Calculated properties

Task: estimate the r²SCAN result for Cs3F2Br [P-3m1, #164].
Answer: theoretical smallest direct gap 4.822 eV

Task: estimate the GW (G₀W₀@r²SCAN) result for ZnAl2S4 (zinc aluminum sulfide) [R-3m, #166].
Answer: theoretical smallest direct gap 3.053 eV